First-principles data

Yb9Si13Ge2 [R3], two solute atoms far from each other; r2SCAN-L (remark: doubtful: it includes the strain energy of another functional's geometry); pair binding energy (negative = bound) 0.018 eV